Computed values

* bare anatase TiO2(101) slab, etch step CH2F2(g) → CH2F (on 1 O and 1 Ti) + F (on 1 Ti) (CH2F2 breaking its C-F bond), cell area 1.16 nm²: r²SCAN+rVV10 zero-point correction to the activation barrier (from the adsorbed state) -0.04 eV, zero-point correction to the transition-state energy (relative to the separated reactants) -0.01 eV, zero-point correction to the adsorption energy before reaction 0.02 eV, zero-point correction to the reaction energy (from the separated reactants to the product) 0.02 eV
* surface reaction AlH3Br* + TiBr3* → TiHBr3* + AlH2Br* on the Al-terminated γ-TiAl(110) surface: RPBE//rev-vdW-DF2 (remark: a bond is so stretched that an adsorbate may be little more than its pieces; may include the slab's own magnetism; further bonds break past the saddle) activation barrier from the separately adsorbed reactants 0.27 eV
* bare Cu(111), reaction Ta(NMe2)5 → Ta(NMe2)4* + NMe2* (Ta(NMe2)5 = pentakis(dimethylamido)tantalum) at a full inhibitor layer of butanethiol (bound by BuSH → C4H9S* + ½ H2; 6.1 per nm²), less one molecule per cell,, 1.48 nm² cell, gas at 10 Pa: transition-state theory on r²SCAN+rVV10 (remark: not checked against measurements; a product has no bond to the surface, and might desorb; a surface atom is drawn up, over an unknown barrier; an unconfirmed saddle; the product can fall back, so it assumes a further step that takes 1 s; with estimated vibrations) log10 of the net rate per site in s⁻¹, ignoring competing reactions (150 °C) -40.2, log10 of the net rate per site in s⁻¹, ignoring competing reactions (250 °C) -35.4, log10 of the net rate per site in s⁻¹, ignoring competing reactions (350 °C) -32.1
* H-passivated Ge(100)-2×1 with each dimer atom bonded to one H, methylsilane adsorbed, surface cell area 1.28 nm²: r²SCAN+rVV10 shortest distance from the molecule's Si to the surface's H 2.96 Å
* non-crystalline SiO2 with 4.1 surface OH groups per square nanometer, reaction O-H* + Hf(NMe2)4 → O-Hf(NMe2)3* + HNMe2 (Hf(NMe2)4 = tetrakis(dimethylamido)hafnium) at a full inhibitor layer of benzotriazole (bound by benzotriazole + OH* → C6H4N3* + H2O; 2.1 per nm²), less one molecule per cell,, A = 1.45 nm², P = 10 Pa: transition-state theory on HSE06-D3(BJ)//r²SCAN+rVV10 (remark: not checked against measurements; one patch of a glass that a learned potential made; the reference layer relaxed to a lower form; the slab has a lower form; with estimated vibrations) log10 of the rate constant of the reaction from the adsorbed state in s⁻¹ (250 °C) 9.9
* N on O's site in a stack of amorphous Al2O3 between Mo(110) electrodes with 6.2 more O per nm², 1.0 Å from the electrode's outer plane at interface 1, at a site bonded to 1 Al + 3 Mo, 8.9×10¹³ per cm²: DFT-PBEsol (remark: one site in one model; the defect moves or rebonds away from this site; includes a wider rearrangement of the stack; not checked against measurements) formation energy at the electrode's Fermi level (against N2 molecules and O2 molecules) 2.01 eV
* second intermediate in the aqueous cleavage of the Sn-O bond of Sn(CH3)(OH)2-OSn(OH)2CH3 (a cluster model of a tin-oxo resist) by HF2⁻, 3 further explicit waters, etchant at 1 mol/L, a path on which the metal first binds the new group; at this point: with the bond whole and a new group other than water on the metal: ωB97M-V/SMD//B3LYP-D4 Sn-O Wiberg bond order (bond to the leaving group) 0.69, intrinsic atomic orbital charge on the central Sn 1.89 e, intrinsic atomic orbital charge on the leaving O -1.04 e
* reaction Ti(N(CH3)2)* → Ti(CH3NCH2)* + H* on Si-terminated C54-TiSi2(111): optB88-vdW//rev-vdW-DF2 (remark: this method puts whole depositions too far uphill) reaction energy (each species adsorbed separately) 0.49 eV
* monoclinic (P21/c) HfO2, clamped to the polar phase's (001) plane at +3% biaxial strain, in its own lowest orientation: DFT (LDA) (remark: not checked against measurements) energy relative to the polar Pca21 film -121.0 meV per formula unit
* reaction SiH3SiH2SiH2* → SiH2SiH2* + SiH3* on Ni-terminated δ-Ni2Si(100) (axes b < a < c): optB88-vdW//rev-vdW-DF2 (remark: the same calculation in rev-vdW-DF2 missed its lab check; an adsorbate has partly split; an earlier saddle may be higher) activation barrier from the adsorbed reactant 0.23 eV
* the reaction SiClOC(CH3)(CHC(CH3)(O))* → acac* + SiCl* on Co/Si-terminated CoSi2(110), acac: acetylacetonate: r²SCAN+rVV10//rev-vdW-DF2 (remark: not checked against measurements) reaction energy (each species adsorbed separately) -0.41 eV
* beta-gallium oxide, V_Ga-mediated Be_Ga diffusion, path: the lowest for long-range travel along one line, charge -4: DFT-PBEsol (remark: the pair may not be bound; a rival form or path lies close; not checked against measurements) migration volume (positive if pressure raises the barrier) 1.4 Å³, slope of the migration barrier with tensile biaxial strain in the (001) plane 61 meV/%, slope of the migration barrier with tensile strain under uniaxial stress along [100] 54 meV/%
* amorphous Al2O3 with 7.2 OH per nm², reaction Ru(tmm)(CO)3 → Ru(tmm)(CO)2* + CO (Ru(tmm)(CO)3 = tricarbonyl(trimethylenemethane)ruthenium) at a full inhibitor layer of acetic acid (bound by AcOH + OH* → C2H3O2* + H2O; 5.4 per nm²), 1.11 nm² cell, gas at 10 Pa: transition-state theory on rev-vdW-DF2//r²SCAN+rVV10 (remark: not checked against measurements; a higher saddle may lie on the way; a surface atom is drawn up, over an unknown barrier; an unconfirmed saddle; one patch of a glass that a learned potential made; the reference layer relaxed to a lower form; the slab has a lower form; with estimated vibrations) log10 of the rate constant of the reaction from the adsorbed state in s⁻¹ (250 °C) -15.9
* gas-phase dissociative ionization e⁻ + ZnCl(NEtMe) → ZnCl + NEtMe⁺ (rearranged) + 2 e⁻: CCSD(T)//ωB97X-D3(BJ) (remark: not checked against measurements) thermochemical threshold energy at 0 K 8.39 eV
* L21 Pd2ScAl: TASK (remark: not checked against measurements; the lattice has imaginary phonons at 295 K in one or more functionals) Fermi surface area summed over both spins 31.8 Å⁻², mean Fermi velocity 7.63 ×10⁵ m/s, density of states at the Fermi level 0.426 states/(eV atom)
* rhodium in Fm-3m, step-edge kink (close-packed B step with triangular microfacets) on the (111) facet, calculated on vicinal (13 15 7) with 7.7 Å wide terraces and a kink–kink distance of 9.3 Å, no reconstruction: LDA on rescaled PBEsol geometries (remark: the same calculation in r2SCAN+rVV10 missed its lab check) kink formation energy 299 meV, mean distance between thermal kinks (estimated at 25 °C for independent kinks) 15000 nm, mean distance between thermal kinks (estimated at 200 °C for independent kinks) 200 nm, mean distance between thermal kinks (estimated at 400 °C for independent kinks) 23 nm